First-principles data

| compound | space group | system | theory | result |
|---|---|---|---|---|
| HfPS | P4/nmm, tetragonal | - | HSE06 hybrid DFT | electronic DOS in a window of about ±0.2 eV centered on the Fermi energy 0.204 states/eV per atom |
| ErSeF | P4/nmm, tetragonal | - | HSE06 hybrid DFT | electronic DOS in a window of about ±0.2 eV centered on the Fermi energy 1.201 states/eV per atom; spin polarization P close to the Fermi level -90.04 %; maximum atom-resolved spin moment 2.738 Bohr magnetons |
| AgHf2Ti | P4/mmm, tetragonal | - | DFT-LDA | electronic DOS in a window of about ±0.2 eV centered on the Fermi energy 0.844 states/eV per atom; average band velocity magnitude at EF 2.725 10⁵ m/s |
| Heusler MnFe2Si | - | uniaxially strained by +0.75% along [001] | AM05 | electronic DOS in a window of about ±0.2 eV centered on the Fermi energy 0.996 states/eV per atom; average band velocity magnitude at EF 1.327 10⁵ m/s; spin polarization P close to the Fermi level 97.46 %; maximum atom-resolved spin moment 2.451 Bohr magnetons; E(ε) − E(0) 0.102 meV/atom; uniaxial stress σ (positive in tension) 0.648 GPa |
| Si2Ge3C | Imm2, orthorhombic | applied [010]–[100] shear of +1.5% | GFN1-xTB (tight binding) | electronic DOS in a window of about ±0.2 eV centered on the Fermi energy 0.028 states/eV per atom; E(ε) − E(0) 0.452 meV/atom; shear stress 0.495 GPa |
| CuGeP2 | I-42d, tetragonal | (001) in-plane biaxial strain of +1% | DFT-LDA | electronic DOS in a window of about ±0.2 eV centered on the Fermi energy 0.476 states/eV per atom; E(ε) − E(0) 0.989 meV/atom; average of the two in-plane principal stresses (tension taken as positive) 0.998 GPa |
| AuSn | I4/mmm, tetragonal | - | r2SCAN meta-GGA | electronic DOS in a window of about ±0.2 eV centered on the Fermi energy 0.427 states/eV per atom; Drude ħω_p (rms average over x, y and z) 9.237 eV; basal-plane Drude plasma energy ħω_p 9.342 eV; c-axis Drude plasma frequency 9.023 eV; direction-averaged resistivity scaling figure of merit (ρ0λ) 7.891 10⁻¹⁶ Ω m²; product of resistivity and electron mean free path in the ab plane 7.697 10⁻¹⁶ Ω m² |
| InPbTe | R-3m, rhombohedral | - | rev-vdW-DF2 | electronic DOS in a window of about ±0.2 eV centered on the Fermi energy 0.196 states/eV per atom |
| TiRhPt | Imm2, orthorhombic | - | LDA (VWN) | electronic DOS in a window of about ±0.2 eV centered on the Fermi energy 1.092 states/eV per atom; average band velocity magnitude at EF 2.553 10⁵ m/s |
| Al2PtPd | P4/mmm, tetragonal | - | DFT (PBEsol) | electronic DOS in a window of about ±0.2 eV centered on the Fermi energy 0.332 states/eV per atom; average band velocity magnitude at EF 9.278 10⁵ m/s; G_VRH 43.99 GPa; Young's modulus E in the Hill approximation 122.3 GPa; elastic stiffness c11 201.6 GPa; elastic stiffness c12 179.2 GPa |
| Ga4N3P | P3m1, trigonal | - | rev-vdW-DF2 | electronic DOS in a window of about ±0.2 eV centered on the Fermi energy 0.060 states/eV per atom |
| Ca2Hg2SiGe | P-6m2, hexagonal | - | WC | electronic DOS in a window of about ±0.2 eV centered on the Fermi energy 0.196 states/eV per atom |
| Rh2InSn3 | Fmm2 | - | WC | electronic DOS in a window of about ±0.2 eV centered on the Fermi energy 0.466 states/eV per atom |
| La2PdCuGe2 | P-6m2, hexagonal | keeping the La2NiCuGe2 lattice | DFT (PBEsol) | electronic DOS in a window of about ±0.2 eV centered on the Fermi energy 0.450 states/eV per atom; Drude ħω_p (rms average over x, y and z) 2.954 eV; basal-plane Drude plasma energy ħω_p 3.565 eV; c-axis Drude plasma frequency 0.865 eV; direction-averaged resistivity scaling figure of merit (ρ0λ) 27.36 10⁻¹⁶ Ω m²; product of resistivity and electron mean free path in the ab plane 18.83 10⁻¹⁶ Ω m² |
| NbAu2 | P6/mmm, hexagonal | - | WC | electronic DOS in a window of about ±0.2 eV centered on the Fermi energy 0.335 states/eV per atom; average band velocity magnitude at EF 5.777 10⁵ m/s |
| Ni2Pt2Al | C2/m, monoclinic | - | HSE06 hybrid DFT | electronic DOS in a window of about ±0.2 eV centered on the Fermi energy 0.618 states/eV per atom; G_VRH 58.47 GPa; Young's modulus E in the Hill approximation 159.8 GPa; Poisson's ratio (Voigt–Reuss–Hill average) 0.366; longitudinal acoustic velocity (polycrystalline average) 4.501 km/s; transverse sound velocity vt of the polycrystalline aggregate 2.068 km/s |